{"formula": "Au5Bi", "sg": "P2/m", "xc": "r2SCAN", "N(E) within ~0.2 eV of EF [states/eV per atom]": 0.291}
{"formula": "rhombohedral FeCo4Ni2", "sg": "R3m", "case": "-1% biaxial strain in the (0001) plane", "xc": "PBEsol", "lattice constant a [Å]": 2.426, "c-axis lattice parameter [Å]": 42.55, "calculated density [g/cm³]": 9.397, "⟨dNN⟩ [Å]": 2.426, "shortest Ni–X distance (X in the first shell) [Å]": 2.426, "largest Ni–ligand distance in the first coordination shell [Å]": 2.467}